## FePO4 in Pc
r²SCAN+U results
distance to the next valence band of its spin: 0.00 eV

## orthorhombic Sr$_4$InBi in Pmmn
DFT-r2SCAN results
reflectance (450 nm): 41 %
reflectance (550 nm): 40 %
reflectance (633 nm): 46 %
reflectance (650 nm): 47 %

## monoclinic FePS in P2/m
DFT-r2SCAN results
spin polarisation at Fermi level: -84 %

## tetragonal Zr$_5$Ga$_2$Si in I4/mcm
DFT-r2SCAN results
electrons per atom (filled shells, Zr 4d): 3.0
band centre from the Fermi level (filled shells, Zr 4d): -1.58 eV
electrons per atom (filled shells, Ga 4s): 1.1
band centre from the Fermi level (filled shells, Ga 4s): -6.61 eV
electrons per atom (filled shells, Ga 4p): 2.4
band centre from the Fermi level (filled shells, Ga 4p): -2.17 eV